Relaxed structures from a DFT study of HCOO adsorbed on Ru(0001) precovered with 4.9 C2H5 per nm²

They can include metastable forms and reference structures, such as a clean host or a free molecule. Learned potentials proposed many of the starting structures, and made any amorphous part.

A slab (C11H26O2Ru64), relaxed in rev-vdW-DF2 with the first 32 atoms held:
103
Lattice="10.8425 0 0 -5.4212 9.3898 0 0 0 22.5" pbc="T T F"
Ru 0 1.565 6
Ru 2.711 1.565 6
Ru 5.421 1.565 6
Ru 8.132 1.565 6
Ru -1.355 3.912 6
Ru 1.355 3.912 6
Ru 4.066 3.912 6
Ru 6.777 3.912 6
Ru -2.711 6.26 6
Ru 0 6.26 6
Ru 2.711 6.26 6
Ru 5.421 6.26 6
Ru -4.066 8.607 6
Ru -1.355 8.607 6
Ru 1.355 8.607 6
Ru 4.066 8.607 6
Ru 1.355 0.783 8.138
Ru 4.066 0.783 8.138
Ru 6.777 0.783 8.138
Ru 9.487 0.783 8.138
Ru 0 3.13 8.138
Ru 2.711 3.13 8.138
Ru 5.421 3.13 8.138
Ru 8.132 3.13 8.138
Ru -1.355 5.477 8.138
Ru 1.355 5.477 8.138
Ru 4.066 5.477 8.138
Ru 6.777 5.477 8.138
Ru -2.711 7.825 8.138
Ru 0 7.825 8.138
Ru 2.711 7.825 8.138
Ru 5.421 7.825 8.138
Ru 8.131 1.579 10.247
Ru 0.003 6.278 10.248
Ru 0.012 1.565 10.285
Ru 2.707 1.556 10.271
Ru 5.427 1.569 10.273
Ru -1.359 3.901 10.272
Ru 1.358 3.904 10.281
Ru 4.086 3.901 10.284
Ru 6.785 3.897 10.252
Ru -2.706 6.264 10.268
Ru 2.71 6.264 10.27
Ru 5.418 6.253 10.263
Ru -4.045 8.601 10.278
Ru -1.347 8.594 10.257
Ru 1.353 8.594 10.269
Ru 4.064 8.594 10.278
Ru 4.075 0.736 12.306
Ru 6.78 0.778 12.327
Ru 9.464 0.789 12.303
Ru 0.006 3.119 12.345
Ru 2.765 3.143 12.321
Ru 6.779 5.429 12.301
Ru -1.359 5.482 12.315
Ru 1.346 5.494 12.314
Ru 4.064 5.492 12.311
Ru 5.463 7.821 12.316
Ru 1.348 0.805 12.351
Ru 5.355 3.086 12.386
Ru 8.097 3.059 12.365
Ru -2.778 7.77 12.377
Ru -0.033 7.75 12.381
Ru 2.749 7.794 12.386
C 8.069 1.733 14.078
C -0.132 6.392 14.081
H 7.237 0.928 14.198
H 9.014 1.093 14.23
C 4.221 2.821 14.24
H -0.945 5.554 14.165
C -3.899 7.465 14.227
H 3.121 3.164 14.271
H 0.808 5.761 14.257
H 5.855 7.824 14.27
H 3.97 0.578 14.368
H 6.677 5.224 14.366
O 1.217 1.033 14.481
O 0.165 3.044 14.479
H 4.245 5.79 14.458
C 3.087 7.674 14.53
H -3.433 8.27 14.822
H 3.869 8.403 14.793
H 4.679 3.616 14.855
C 4.301 1.477 14.965
C 0.702 2.044 15.04
C 7.015 6.125 14.956
H 2.159 8.035 14.995
H 2.61 5.615 15.149
C 3.463 6.306 15.083
H 5.327 1.262 15.289
H -2.804 5.894 15.278
C 7.95 2.56 15.372
H 6.987 3.088 15.399
H 8.755 3.305 15.426
C -0.355 7.184 15.383
H -1.355 7.638 15.383
H 0.37 8.001 15.491
H 3.634 1.44 15.846
H 6.358 6.106 15.846
H 0.724 2.057 16.15
H 3.926 6.364 16.088
H 8.015 1.916 16.269
H -0.267 6.533 16.273

A slab (C11H26O2Ru64), relaxed in rev-vdW-DF2 with the first 32 atoms held:
103
Lattice="10.8425 0 0 -5.4212 9.3898 0 0 0 22.5" pbc="T T F"
Ru 0 1.565 6
Ru 2.711 1.565 6
Ru 5.421 1.565 6
Ru 8.132 1.565 6
Ru -1.355 3.912 6
Ru 1.355 3.912 6
Ru 4.066 3.912 6
Ru 6.777 3.912 6
Ru -2.711 6.26 6
Ru 0 6.26 6
Ru 2.711 6.26 6
Ru 5.421 6.26 6
Ru -4.066 8.607 6
Ru -1.355 8.607 6
Ru 1.355 8.607 6
Ru 4.066 8.607 6
Ru 1.355 0.783 8.138
Ru 4.066 0.783 8.138
Ru 6.777 0.783 8.138
Ru 9.487 0.783 8.138
Ru 0 3.13 8.138
Ru 2.711 3.13 8.138
Ru 5.421 3.13 8.138
Ru 8.132 3.13 8.138
Ru -1.355 5.477 8.138
Ru 1.355 5.477 8.138
Ru 4.066 5.477 8.138
Ru 6.777 5.477 8.138
Ru -2.711 7.825 8.138
Ru 0 7.825 8.138
Ru 2.711 7.825 8.138
Ru 5.421 7.825 8.138
Ru 8.131 1.579 10.247
Ru 0.003 6.278 10.247
Ru 0.012 1.565 10.285
Ru 2.707 1.556 10.271
Ru 5.427 1.569 10.273
Ru -1.359 3.901 10.272
Ru 1.358 3.904 10.282
Ru 4.086 3.901 10.284
Ru 6.785 3.896 10.252
Ru -2.706 6.264 10.268
Ru 2.711 6.264 10.271
Ru 5.418 6.253 10.263
Ru -4.045 8.601 10.278
Ru -1.347 8.594 10.257
Ru 1.353 8.594 10.269
Ru 4.064 8.594 10.278
Ru 4.075 0.737 12.306
Ru 6.779 0.778 12.327
Ru 9.463 0.789 12.303
Ru 0.006 3.119 12.345
Ru 2.765 3.144 12.322
Ru 6.778 5.429 12.301
Ru -1.359 5.481 12.315
Ru 1.347 5.494 12.315
Ru 4.064 5.492 12.311
Ru 5.462 7.82 12.316
Ru 1.348 0.805 12.351
Ru 5.355 3.086 12.386
Ru 8.097 3.059 12.365
Ru -0.032 7.75 12.382
Ru -2.778 7.769 12.377
Ru 2.75 7.794 12.387
C 8.068 1.734 14.079
C -0.129 6.389 14.08
H 7.236 0.929 14.199
H 9.013 1.095 14.232
C 4.22 2.819 14.24
H -0.945 5.554 14.165
C -3.896 7.465 14.229
H 3.121 3.163 14.272
H 0.809 5.754 14.255
H 5.858 7.823 14.27
H 3.97 0.575 14.367
H 6.675 5.226 14.367
O 1.217 1.032 14.481
O 0.164 3.043 14.48
H 4.245 5.795 14.466
C 3.091 7.68 14.531
H -3.431 8.27 14.823
H 3.878 8.407 14.788
H 4.679 3.614 14.855
C 4.3 1.475 14.964
C 0.702 2.044 15.041
C 7.017 6.125 14.958
H 2.167 8.05 14.997
C 3.464 6.313 15.089
H 2.61 5.624 15.159
H 5.326 1.26 15.29
H -2.803 5.891 15.278
C 7.949 2.562 15.372
H 6.987 3.092 15.399
H 8.755 3.307 15.427
C -0.348 7.182 15.382
H -1.351 7.629 15.386
H 0.374 8.003 15.483
H 3.632 1.437 15.844
H 6.36 6.108 15.849
H 3.926 6.377 16.095
H 0.725 2.057 16.15
H 8.012 1.919 16.27
H -0.25 6.533 16.272

A slab (C11H26O2Ru64), relaxed in rev-vdW-DF2 with the first 32 atoms held:
103
Lattice="10.8425 0 0 -5.4212 9.3898 0 0 0 22.5" pbc="T T F"
Ru 0 1.565 6
Ru 2.711 1.565 6
Ru 5.421 1.565 6
Ru 8.132 1.565 6
Ru -1.355 3.912 6
Ru 1.355 3.912 6
Ru 4.066 3.912 6
Ru 6.777 3.912 6
Ru -2.711 6.26 6
Ru 0 6.26 6
Ru 2.711 6.26 6
Ru 5.421 6.26 6
Ru -4.066 8.607 6
Ru -1.355 8.607 6
Ru 1.355 8.607 6
Ru 4.066 8.607 6
Ru 1.355 0.783 8.138
Ru 4.066 0.783 8.138
Ru 6.777 0.783 8.138
Ru 9.487 0.783 8.138
Ru 0 3.13 8.138
Ru 2.711 3.13 8.138
Ru 5.421 3.13 8.138
Ru 8.132 3.13 8.138
Ru -1.355 5.477 8.138
Ru 1.355 5.477 8.138
Ru 4.066 5.477 8.138
Ru 6.777 5.477 8.138
Ru -2.711 7.825 8.138
Ru 0 7.825 8.138
Ru 2.711 7.825 8.138
Ru 5.421 7.825 8.138
Ru 1.346 3.912 10.239
Ru -4.075 8.593 10.247
Ru 0.012 1.579 10.268
Ru 2.709 1.553 10.262
Ru 5.404 1.555 10.251
Ru 8.124 1.555 10.26
Ru -1.337 3.914 10.279
Ru 4.083 3.919 10.265
Ru 6.772 3.916 10.289
Ru -2.706 6.248 10.293
Ru 0.004 6.246 10.286
Ru 2.731 6.261 10.266
Ru 5.422 6.264 10.264
Ru -1.355 8.599 10.274
Ru 1.372 8.592 10.279
Ru 4.069 8.582 10.271
Ru 1.354 0.76 12.324
Ru 4.109 0.819 12.349
Ru 6.734 0.775 12.304
Ru 9.502 0.788 12.298
Ru 2.699 3.143 12.301
Ru 5.404 3.104 12.327
Ru 8.148 3.114 12.303
Ru 1.364 5.463 12.319
Ru -2.733 7.841 12.325
Ru 0.007 7.82 12.318
Ru -0.071 3.076 12.36
Ru 3.997 5.435 12.369
Ru -1.372 5.488 12.367
Ru 6.769 5.466 12.363
Ru 2.679 7.84 12.395
Ru 5.453 7.847 12.371
C 5.141 1.527 14.133
C -1.171 2.377 14.103
H 2.606 3.522 14.144
C 2.876 4.663 14.074
C -4.223 8.572 14.063
H 1.441 0.325 14.17
H 9.466 1.247 14.217
H 5.384 2.655 14.235
H -3.164 8.119 14.217
H 6.161 1.067 14.327
H 8.629 2.817 14.284
H 1.838 5.118 14.257
H 0.031 8.025 14.395
O 6.982 5.378 14.495
O -1.594 5.553 14.492
C 2.27 8.131 14.502
H 2.451 9.188 14.762
H 3.077 7.561 14.984
C 0.911 7.695 15.03
C -2.726 5.457 15.052
H 0.806 6.607 15.134
H 3.337 1.771 15.338
H 0.638 2.223 15.316
H 4.656 4.424 15.324
H 4.052 0.153 15.447
C 4.29 1.224 15.381
C -0.339 2.728 15.353
H -0.166 3.811 15.41
C 3.658 4.88 15.382
C 5.898 8.274 15.389
H 4.934 8.8 15.428
H 5.71 7.197 15.485
H 3.806 5.949 15.58
H 0.674 8.15 16.012
H 3.122 4.447 16.247
H -2.722 5.441 16.162
H 4.812 1.517 16.31
H -0.852 2.409 16.279
H -4.343 8.6 16.258

A slab (C11H26O2Ru64), relaxed in rev-vdW-DF2 with the first 32 atoms held:
103
Lattice="10.8425 0 0 -5.4212 9.3898 0 0 0 22.5" pbc="T T F"
Ru 0 1.565 6
Ru 2.711 1.565 6
Ru 5.421 1.565 6
Ru 8.132 1.565 6
Ru -1.355 3.912 6
Ru 1.355 3.912 6
Ru 4.066 3.912 6
Ru 6.777 3.912 6
Ru -2.711 6.26 6
Ru 0 6.26 6
Ru 2.711 6.26 6
Ru 5.421 6.26 6
Ru -4.066 8.607 6
Ru -1.355 8.607 6
Ru 1.355 8.607 6
Ru 4.066 8.607 6
Ru 1.355 0.783 8.138
Ru 4.066 0.783 8.138
Ru 6.777 0.783 8.138
Ru 9.487 0.783 8.138
Ru 0 3.13 8.138
Ru 2.711 3.13 8.138
Ru 5.421 3.13 8.138
Ru 8.132 3.13 8.138
Ru -1.355 5.477 8.138
Ru 1.355 5.477 8.138
Ru 4.066 5.477 8.138
Ru 6.777 5.477 8.138
Ru -2.711 7.825 8.138
Ru 0 7.825 8.138
Ru 2.711 7.825 8.138
Ru 5.421 7.825 8.138
Ru 8.129 1.584 10.243
Ru 6.78 3.901 10.245
Ru 0.017 1.564 10.284
Ru 2.703 1.56 10.273
Ru 5.427 1.563 10.27
Ru -1.348 3.908 10.279
Ru 1.362 3.901 10.292
Ru 4.076 3.893 10.28
Ru -2.705 6.279 10.251
Ru 0.001 6.261 10.277
Ru 2.706 6.255 10.264
Ru 5.424 6.26 10.266
Ru -4.051 8.599 10.261
Ru -1.355 8.591 10.272
Ru 1.343 8.588 10.279
Ru 4.087 8.6 10.266
Ru 4.065 0.745 12.309
Ru 6.79 0.793 12.312
Ru 9.462 0.811 12.287
Ru 2.76 3.132 12.338
Ru 8.105 3.063 12.348
Ru -1.382 5.479 12.326
Ru 1.358 5.476 12.324
Ru 4.068 5.472 12.296
Ru 6.775 5.464 12.313
Ru 2.754 7.835 12.31
Ru 1.343 0.762 12.354
Ru 0.017 3.115 12.357
Ru 5.355 3.087 12.371
Ru -2.735 7.739 12.377
Ru 0.039 7.778 12.401
Ru 5.361 7.792 12.358
C 8.071 1.78 14.102
C -2.849 6.416 14.086
H 7.227 1.002 14.219
C 4.224 2.765 14.229
H 7.156 5.598 14.162
H 3.923 0.517 14.324
H 9.001 1.135 14.266
H 3.136 3.136 14.295
H -1.92 5.768 14.271
C 4.27 7.644 14.251
H 3.173 7.977 14.268
H 1.584 5.642 14.366
O 1.198 0.92 14.483
O 0.179 2.952 14.487
H 3.885 5.478 14.493
C 0.411 7.548 14.527
H 4.73 3.533 14.84
H 1.169 8.287 14.829
H 4.748 8.475 14.801
C 4.288 1.405 14.924
C 0.695 1.939 15.043
C 0.805 6.16 15.01
C 4.332 6.341 15.046
H -0.528 7.859 15.004
H -0.039 5.462 15.081
H 5.311 1.163 15.239
H 7.012 3.23 15.34
H 5.361 6.059 15.299
H -4.006 7.786 15.327
C 7.95 2.656 15.364
H 8.788 3.364 15.417
C -3.069 7.22 15.381
H -2.269 7.955 15.539
H 3.625 1.363 15.807
H 1.309 6.177 15.997
H 3.749 6.399 15.985
H 0.706 1.942 16.153
H 7.958 2.044 16.285
H -3.096 6.56 16.268

A slab (C10H25Ru64), relaxed in rev-vdW-DF2 with the first 32 atoms held:
99
Lattice="10.8425 0 0 -5.4212 9.3898 0 0 0 22.5" pbc="T T F"
Ru 0 1.565 6
Ru 2.711 1.565 6
Ru 5.421 1.565 6
Ru 8.132 1.565 6
Ru -1.355 3.912 6
Ru 1.355 3.912 6
Ru 4.066 3.912 6
Ru 6.777 3.912 6
Ru -2.711 6.26 6
Ru 0 6.26 6
Ru 2.711 6.26 6
Ru 5.421 6.26 6
Ru -4.066 8.607 6
Ru -1.355 8.607 6
Ru 1.355 8.607 6
Ru 4.066 8.607 6
Ru 1.355 0.783 8.138
Ru 4.066 0.783 8.138
Ru 6.777 0.783 8.138
Ru 9.487 0.783 8.138
Ru 0 3.13 8.138
Ru 2.711 3.13 8.138
Ru 5.421 3.13 8.138
Ru 8.132 3.13 8.138
Ru -1.355 5.477 8.138
Ru 1.355 5.477 8.138
Ru 4.066 5.477 8.138
Ru 6.777 5.477 8.138
Ru -2.711 7.825 8.138
Ru 0 7.825 8.138
Ru 2.711 7.825 8.138
Ru 5.421 7.825 8.138
Ru 1.35 3.913 10.24
Ru 5.426 6.267 10.246
Ru -4.077 8.595 10.245
Ru 0.012 1.575 10.273
Ru 2.707 1.55 10.266
Ru 5.408 1.555 10.251
Ru 8.124 1.557 10.258
Ru -1.341 3.912 10.277
Ru 4.083 3.919 10.269
Ru 6.774 3.919 10.281
Ru -2.704 6.246 10.279
Ru 0.004 6.246 10.28
Ru 2.73 6.26 10.262
Ru -1.355 8.599 10.278
Ru 1.371 8.591 10.278
Ru 4.069 8.583 10.277
Ru 1.356 0.756 12.336
Ru 4.115 0.823 12.349
Ru 6.734 0.773 12.312
Ru 9.5 0.79 12.303
Ru 2.699 3.143 12.303
Ru 5.42 3.124 12.338
Ru 8.151 3.165 12.335
Ru -1.375 5.495 12.325
Ru 1.35 5.47 12.33
Ru 6.767 5.467 12.323
Ru -0.007 7.801 12.325
Ru -0.079 3.097 12.366
Ru 4.014 5.436 12.38
Ru -2.723 7.801 12.352
Ru 2.68 7.843 12.401
Ru 5.465 7.833 12.386
C 5.166 1.521 14.122
C -1.213 2.455 14.103
H 2.605 3.529 14.14
C 2.879 4.671 14.072
C -4.16 8.541 14.057
H 1.45 0.302 14.187
H 5.404 2.65 14.234
H 1.837 5.129 14.243
H -3.075 8.124 14.199
H 6.192 1.065 14.309
H 9.486 1.327 14.252
H 8.559 2.858 14.261
H 0.145 8.016 14.537
C 2.365 8.162 14.519
H 2.542 9.227 14.747
H 3.207 7.616 14.969
C 1.044 7.723 15.142
H 3.371 1.74 15.346
H 0.973 6.635 15.272
H 4.106 0.129 15.439
C 4.33 1.203 15.377
H 0.581 2.515 15.355
C -0.44 2.925 15.352
H -0.366 4.023 15.365
H 4.61 4.382 15.37
C 3.631 4.883 15.398
C 6.022 8.163 15.394
H 5.914 7.071 15.467
H 5.023 8.614 15.477
H 3.813 5.948 15.584
H 0.875 8.191 16.132
H 4.859 1.496 16.302
H -0.944 2.602 16.28
H 3.059 4.482 16.255
H -4.216 8.508 16.253
